First-principles data

1. cubic GaRhSb(1 1 0) surface (F-43m, cubic), 10.8 Å slab: r2SCAN electronic DOS in a window of about ±0.2 eV centered on the Fermi energy 0.461 states/eV per atom
2. tetragonal AgPdSr2(1 1 0) surface (P4/mmm, tetragonal), 5.3 Å slab: HISS (remark: doubtful) electronic DOS in a window of about ±0.2 eV centered on the Fermi energy 0.420 states/eV per atom
3. monoclinic Ag2Ca3Ba2(1 1 0) surface (C2/m, monoclinic), 8.4 Å slab: HSE12s electronic DOS in a window of about ±0.2 eV centered on the Fermi energy 0.884 states/eV per atom
4. rhombohedral Sn4AuCo2 (R-3m, rhombohedral): HSE06 electronic DOS in a window of about ±0.2 eV centered on the Fermi energy 0.362 states/eV per atom
5. tetragonal Al2Co3Mg(1 1 0) surface (P4/mmm, tetragonal), 4.0 Å slab: PBEsol+SOC electronic DOS in a window of about ±0.2 eV centered on the Fermi energy 1.129 states/eV per atom, highest spin magnetic moment among all atomic sites 1.298 μB, maximum absolute m_orb over all atomic sites 0.106 μB
6. tetragonal Rh4LaGe2(1 0 0) surface (P42/mnm, tetragonal), 11.6 Å slab: BEEF-vdW electronic DOS in a window of about ±0.2 eV centered on the Fermi energy 0.679 states/eV per atom
7. tetragonal Cu2Ba3O6(1 0 1) surface (I4/mmm, tetragonal), 7.7 Å slab: optPBE-vdW electronic DOS in a window of about ±0.2 eV centered on the Fermi energy 0.794 states/eV per atom
8. monoclinic Sn2Au3Pd2(1 0 0) surface (C2/m, monoclinic), 9.2 Å slab: r2SCAN+SOC (remark: doubtful) electronic DOS in a window of about ±0.2 eV centered on the Fermi energy 0.274 states/eV per atom
9. trigonal Sn2SrGe2 (P-3m1, trigonal): PBEsol electronic DOS in a window of about ±0.2 eV centered on the Fermi energy 0.273 states/eV per atom
10. monoclinic GaZnFe4(1 0 0) surface (C2/m, monoclinic), 14.0 Å slab: WC electronic DOS in a window of about ±0.2 eV centered on the Fermi energy 0.612 states/eV per atom, spin polarization around the Fermi energy -18.35 %, highest spin magnetic moment among all atomic sites 2.744 μB
11. monoclinic Ca6O5F(0 1 0) surface (C2/m, monoclinic), 15.2 Å slab: r2SCAN+D3(BJ) electronic DOS in a window of about ±0.2 eV centered on the Fermi energy 0.134 states/eV per atom
12. tetragonal Au3TiMg2(1 0 1) surface (P4/mmm, tetragonal), 12.0 Å slab: MS-PBEl electronic DOS in a window of about ±0.2 eV centered on the Fermi energy 0.530 states/eV per atom, spin polarization around the Fermi energy 14.86 %, highest spin magnetic moment among all atomic sites 0.968 μB
13. In3Se4 (C2/m), (110) surface, 7.6 Å film: HSE06 electronic DOS in a window of about ±0.2 eV centered on the Fermi energy 0.268 states/eV per atom
14. tetragonal Ru5Hf4Y(1 1 0) surface (P4/mmm, tetragonal), 9.1 Å slab: r2SCAN electronic DOS in a window of about ±0.2 eV centered on the Fermi energy 0.707 states/eV per atom
15. tetragonal AlNb2Ta(1 1 0) surface (P4/mmm, tetragonal), 9.5 Å slab: rev-vdW-DF2 electronic DOS in a window of about ±0.2 eV centered on the Fermi energy 0.961 states/eV per atom
16. monoclinic MoNbSe2Te2 (Cm, monoclinic): r2SCAN+rVV10 electronic DOS in a window of about ±0.2 eV centered on the Fermi energy 0.624 states/eV per atom
17. monoclinic Pd2Pt3Ba8(1 1 0) surface (C2/m, monoclinic), 22.9 Å slab: r2SCAN electronic DOS in a window of about ±0.2 eV centered on the Fermi energy 0.493 states/eV per atom
18. tetragonal Ta2S (P4/nmm, tetragonal), nanosheet, 1 ML: LDA electronic DOS in a window of about ±0.2 eV centered on the Fermi energy 0.725 states/eV per atom
19. Sn2InNi2, (100)-cut slab, ~9 Å thick ({100} of the parent tetragonal lattice), outermost Sn replaced by Sb: HISS+SOC (remark: doubtful) electronic DOS in a window of about ±0.2 eV centered on the Fermi energy 0.383 states/eV per atom
20. Mn2FeSn (F-43m), (110) surface, 8.4 Å film: r2SCAN+rVV10 electronic DOS in a window of about ±0.2 eV centered on the Fermi energy 0.598 states/eV per atom, spin polarization around the Fermi energy -33.28 %, highest spin magnetic moment among all atomic sites 4.115 μB
21. monoclinic K2N2Cl (C2/m, monoclinic): r2SCAN electronic DOS in a window of about ±0.2 eV centered on the Fermi energy 0.523 states/eV per atom
22. W4MoSi10 (C2/m), (100) surface, 8.3 Å film: SCAN+rVV10 electronic DOS in a window of about ±0.2 eV centered on the Fermi energy 0.401 states/eV per atom
23. orthorhombic MoW2Ta(0 1 0) surface (Imm2, orthorhombic), 4.5 Å slab: vdW-DF3-opt1 electronic DOS in a window of about ±0.2 eV centered on the Fermi energy 1.250 states/eV per atom
24. ErAu4 (I4/m): LDA electronic DOS in a window of about ±0.2 eV centered on the Fermi energy 3.746 states/eV per atom, spin polarization around the Fermi energy -91.47 %, highest spin magnetic moment among all atomic sites 2.522 μB
25. Hf2VCN2 (P3m1): HSE06 electronic DOS in a window of about ±0.2 eV centered on the Fermi energy 0.287 states/eV per atom
26. hexagonal IrZrAs(10-10) surface (P-62m, hexagonal), 22.7 Å slab: PBEsol electronic DOS in a window of about ±0.2 eV centered on the Fermi energy 0.558 states/eV per atom
27. hexagonal Ni3Ru5(11-20) surface (P-6m2, hexagonal), 4.0 Å slab: GAM electronic DOS in a window of about ±0.2 eV centered on the Fermi energy 1.953 states/eV per atom
28. monoclinic La6PSb5(0 1 0) surface (C2/m, monoclinic), 13.5 Å slab: r2SCAN electronic DOS in a window of about ±0.2 eV centered on the Fermi energy 0.213 states/eV per atom
29. Ru2PtCuAl2 (Cmmm): WC electronic DOS in a window of about ±0.2 eV centered on the Fermi energy 0.880 states/eV per atom
30. ZnRhMg, (001)-cut slab, ca. 14 Å thick, in the ordered crystal's own setting, outermost Mg sites occupied by Ag: mBEEF electronic DOS in a window of about ±0.2 eV centered on the Fermi energy 0.353 states/eV per atom
31. tetragonal Zn5NbZr4(1 1 0) surface (P4/mmm, tetragonal), 4.8 Å slab: optB88-vdW electronic DOS in a window of about ±0.2 eV centered on the Fermi energy 1.201 states/eV per atom
32. ZnLa3N, (11-20)-cut slab, slab thickness of about 11 Å, surface indexed in the ordered cell: PBEsol+SOC electronic DOS in a window of about ±0.2 eV centered on the Fermi energy 0.951 states/eV per atom